First-principles data

PBEsol on rescaled r²SCAN geometries run on tungsten silicide WSi2 [I4/mmm], substrate-free layer, 0.59 nm thick, parallel to the (101) plane, 6 atomic planes, both surfaces ending in Si 0.99 Å above the adjacent W plane as cut finished: Fermi-level DOS per atom = 0.742 states/(eV atom)
ωB97M-V/SMD//B3LYP-D4 with no outer waters run on aqueous conversion of [Co(O2)(H2O)5]⁺ (octahedral, quintet, ligand bound by 1 O) to [Co(O2)(H2O)4]⁺ (trigonal bipyramidal, quintet, ligand bound by 1 O), balanced by liquid water; ligand, in any protonation state: peroxide (remark: not checked against measurements; a ligand is largely a radical, so the oxidation state is only formal) finished: standard ΔG at 25 °C = 21.0 kJ/mol
HSE06 hybrid DFT run on monoclinic ZrO2 [P21/c], H interstitial, charge 0, spin 1/2, about C1 symmetry, nucleus: O with 4 Zr at 2.15 to 2.24 Å, 2.2 Å from the atom with the most spin (remark: this charge is never the stable one) finished: principal component of A(¹⁷O) with the smallest absolute value = 2.70 MHz, ¹⁷O A-tensor eigenvalue of intermediate magnitude = 3.18 MHz, ¹⁷O HFC principal value A_ii (greatest in magnitude) = -5.16 MHz, A_iso^core(¹⁷O) = 0.88 MHz
r2SCAN meta-GGA run on diamond cubic Si [Fd-3m], Ga on Si's site next to interstitial F, charge 0 (remark: such values missed their lab check; one k-point can split like atoms by about 0.3 eV; the frozen core may make Si's shifts 10 to 20% too large) finished: initial-state Si 2p core-level shift (CLS, binding-energy scale) from pristine bulk for one atom in the shell 3.8 Å from the defect center, higher in value of the shell's 2 site classes = 0.01 eV, ΔE_B(Si 2p) w.r.t. perfect bulk (initial-state approx., 1 atom, 4.1 Å from defect center) = -0.11 eV, ΔE_B(Si 2p) relative to the perfect crystal (initial state, mean of 2 atoms 4.2 Å from the defect centre) = -0.07 eV, ΔE_B(Si 2p) relative to the perfect crystal (initial state, mean of 3 atoms 4.3 Å from the defect centre) = 0.09 eV
DFT (PBEsol) run on bare α-quartz SiO2(0001), closed by siloxane bridges, band of the antisymmetric Si-O stretch of O bonded to Hf and two Si (the lower in wavenumber of 2 such; one mode per cell) at the reacting site after the step HfCl4 → HfCl3* + Cl*, 1.4 nm² supercell (remark: not checked against measurements; the product may have lower forms; rough, from few k-points) finished: I_IR per cell (in-plane, x + y) = 1200 km/mol
a mean-field microkinetic model on rev-vdW-DF2 (worse than guessing on published processes) run on ABC-type thermal ALD process (A = RhF6, B = SiH4, C = H2) for RhSi on Si-terminated RhSi(011) in the MnP structure (lattice constants b < a < c), doses: 10 Pa for 2 s then 100 Pa for 10 s then 100 Pa for 10 s, with 5 s purges (remark: this model missed its lab check; some by-products' volatility is assumed; saturation is unsure, as dense layers rebuild the surface; self-limited growth; the amount may depend on the film's assumed reach; the outcome rests on a by-product's vapour pressure, which is very unsure) finished: net Rh gain per ALD cycle at a substrate temperature of 100 °C = 5.5 atoms/nm², net Si gain per ALD cycle at a substrate temperature of 100 °C = 6.4 atoms/nm²
HSE06 on r²SCAN geometries run on amorphous In-Ga-Zn oxide (In:Ga:Zn = 1:1:2), O atom (bonded to 2 Ga and 1 Zn; 2.63 Å from the defect) at interstitial H (charge +1; as a hydroxyl; nearest metals Zn at 2.3 Å, In at 2.6 Å, In at 2.8 Å, Ga at 2.8 Å and Zn at 3.3 Å) (remark: such values missed their lab check; a learned potential made the glass) finished: ¹⁷O C_Q = 5.04 MHz
r²SCAN+rVV10 run on short-circuited SrRuO3/PbTiO3/SrRuO3 (001) capacitor with a tetragonal P4mm film and RuO2-terminated electrodes, 21 cation planes thick, ending in PbO, cubic perovskite SrRuO3 strained to fit the film, abrupt single-domain model, at the interface that the polarization points toward (remark: not checked against measurements) finished: surface density of contacts between the film's O and the electrode's Ru = 6.6 per nm², shortest O(film)–Ru(electrode) distance = 2.11 Å, average O–Ru contact length (O in the film, Ru in the electrode) = 2.11 Å, surface density of contacts between the film's Pb and the electrode's O = 26.6 per nm², shortest Pb(film)–O(electrode) distance = 2.54 Å, average Pb–O contact length (Pb in the film, O in the electrode) = 2.54 Å
RPBE//rev-vdW-DF2 run on the reaction HfNBr* → HfN* + Br* on Hf/N-terminated HfN(100) (remark: the program warned about an electronic state) finished: energy barrier for the surface reaction from the adsorbed initial state = 0.52 eV
rev-vdW-DF2//r²SCAN+rVV10 run on Si0.5Ge0.5(100)-2×1 capped with one F per dimer atom, etch step (*Ge)SiF3 + HF(g) → *GeH + SiF4(g) (HF breaking the last Si-Ge back bond; once the site has reacted with 2 F2), Si site with initial d(Si–F) = 1.56, 1.59, 1.59 Å and d(Si–Ge) = 2.36 Å, 1.22 nm² supercell (remark: r2SCAN+rVV10 missed its lab check on barriers; a higher saddle may lie on the way; one random arrangement of the alloy; other bonds change too; the saddle covers only a later part of the step) finished: activation barrier relative to the initial state = 1.63 eV, E_TS relative to the separated reactants = 0.31 eV
optB88-vdW//r²SCAN+rVV10 run on OH-terminated amorphous Al2O3 (7.2 OH nm⁻²), inhibitor layer of ethanethiol (bound by EtSH + OH* → C2H5S* + H2O), 1.11 nm² surface unit cell (remark: r2SCAN+rVV10 missed its lab check on layers' densities and losses; one patch of a glass that a learned potential made; the full layer is unfavourable at 200 °C and 100 Pa; the slab has a lower form) finished: incremental reaction energy per molecule from 3.6 to 4.5 molecules per nm² = 0.22 eV, incremental reaction energy per molecule from 4.5 to 5.4 molecules per nm² = 0.75 eV
rev-vdW-DF2//r²SCAN+rVV10 run on bare ruthenium(0001), HfCl4 adsorbed on a full inhibitor layer of ethanethiol (bound by EtSH → C2H5S* + ½ H2; 6.3 per nm²), less one molecule per cell,, 1.57 nm² surface unit cell (remark: not checked against measurements) finished: E_ads of the molecule (negative = bound) = -0.20 eV
rev-vdW-DF2 run on Co2Al5 [P63/mmc] (remark: not checked against measurements) finished: Gibbs free energy of formation at 200 °C (harmonic approximation) = -0.436 eV atom⁻¹, Gibbs free energy of formation at 300 °C (harmonic approximation) = -0.432 eV atom⁻¹, Gibbs free energy of formation at 400 °C (harmonic approximation) = -0.427 eV atom⁻¹
HSE06-D3(BJ)//r²SCAN+rVV10 run on β-Si3N4(0001) with 6.0 Cl and 6.0 NH per nm², etch step (*N)2(*NH)SiCl + HF(g) + NH3(g) → (*N)2(*NH)SiF + HCl(g) + NH3(g) (HF replacing Cl, with NH3 as the proton's relay), 1.50 nm² cell (remark: one edge is a state of the slab's back) finished: calculated E_g of the thin slab before reaction, surface states included = 4.97 eV, vacuum-aligned HOMO level of the starting slab = -7.06 eV, energy of the lowest unoccupied state of the initial slab, referenced to vacuum = -2.09 eV, calculated electronic gap of the thin product slab (surface states included, no gas-phase products present) = 4.97 eV, E_HOMO of the reacted slab (E_vac = 0, any gas product removed) = -7.06 eV, E_LUMO of the reacted slab (E_vac = 0, any gas product removed) = -2.09 eV
ωB97M(2)//PBE0-D3(BJ) run on gas-phase reaction NH2I → NH2 + I (remark: not checked against measurements) finished: bond dissociation enthalpy at 298 K = 183.4 kJ/mol
HSE06 ΔSCF on r²SCAN+rVV10 geometries run on La2O3(0001) (hexagonal, hydroxylated, 10.0 OH/nm²), Hf atom (in C4H12HfN2; bonded to 2 N, and to 3 O of the surface) of the adsorbed product of the step O-H* + O-Hf(NMe2)3* → (O)2Hf(NMe2)2* + HNMe2 (earlier: Hf(NMe2)4 binds at O-H and loses NMe2 as HNMe2), θ = 0.83 nm⁻² (remark: not checked against measurements; one of several forms of this termination; the surface is metastable, as it has a lower form; the product may have lower forms; a little less sure, as it converged slowly; less sure for a transition metal in a compound) finished: XPS chemical shift of Hf 4f7/2 with respect to Hf bonded to 4 N in TDMAHf vapor = -1.72 eV
r²SCAN-D4//ωB97X-D3(BJ) run on gas-phase dissociative ionization e⁻ + CoEt(CO)3 → CoEt(CO)2⁺ + CO + 2 e⁻ (remark: not checked against measurements; the double hybrid and the other functionals disagree) finished: minimum energy thermochemically required for the reaction at 0 K = 8.67 eV
r²SCAN+rVV10 run on wurtzite AlN co-doped with Be (16.7% of cation sites) and Sn (16.7% of cation sites), relaxed lattice parameters and positions (zero stress), one Al32Be8Sn8N48 SQS, no configurational averaging finished: effective coordination of N atoms = 3.9, average bond distance of N to its bonded neighbors = 1.899 Å
PBE0-D3(BJ) run on gas-phase reaction TaF4(OiPr) → TaHF4 + Me2CO (remark: not checked against measurements) finished: reaction enthalpy change, ΔH_rxn (298 K) = 218.4 kJ/mol, entropy change of the reaction at 298 K and 1 bar = 161 J/(mol K)
harmonic transition-state theory on r²SCAN+rVV10//rev-vdW-DF2 run on the reaction B2* → 2 B* on Al-terminated Al3Ta(110) (remark: the same calculation in rev-vdW-DF2 missed its lab check on barriers) finished: log10 of the rate constant of the forward reaction in s⁻¹ at 200 °C = -11.4, log10 of the rate constant of the forward reaction in s⁻¹ at 300 °C = -7.1, log10 of the rate constant of the forward reaction in s⁻¹ at 400 °C = -4.0, log10 of the backward rate constant in site⁻¹ s⁻¹ at 300 °C and unit coverages = 8.1
PBE0-D3(BJ)//ωB97X-D3(BJ) run on gas-phase dissociative electron attachment e⁻ + BCl2(StBu) → BCl2⁻ + StBu (remark: not checked against measurements) finished: minimum energy thermochemically required for the reaction at 0 K = 3.16 eV
r2SCAN meta-GGA run on N on O's site in amorphous In-Ga-Zn oxide (In:Ga:Zn = 1:1:4), at an O site originally bonded to Ga at 1.82 Å, Zn at 1.89 Å, Zn at 1.92 Å, Fermi level at the conduction band minimum, against ½N2 and ½O2 (remark: a learned potential made the glass; not checked against measurements, and a related check on crystals missed; one site in one model; in a larger cell the conduction band may take its electrons) finished: defect formation energy E^f[X^q] for q = -1 = 4.63 eV
ωB97X-D3(BJ) run on gaseous AlH2(NMe3)⁻, singlet, anion of: dihydrido(trimethylamine)aluminium finished: Hirshfeld atomic charge of Al = -0.45 e, Hirshfeld charge per terminal H on the central Al atom = -0.26 e, Hirshfeld charge on the trimethylamine ligand = -0.03 e
a mean-field microkinetic model on RPBE//rev-vdW-DF2 (worse than guessing on published processes) run on thermal ALD of Rh on Rh(211) from Rh(C2H4)2(acac), then O2, doses: 10 Pa for 2 s then 100 Pa for 10 s, with 5 s purges, acac: acetylacetonate (remark: this model missed its lab check; every site acts as a step edge in the model; the model has no sink for the precursor's carbon, so any that stays limits growth; saturation is unsure, as dense layers rebuild the surface; no growth of Rh; that may be false, as this functional puts deposition too far uphill) finished: net Rh gain per ALD cycle at a substrate temperature of 200 °C = 0.040 atoms/nm², net Rh gain per ALD cycle at a substrate temperature of 300 °C = 0.056 atoms/nm²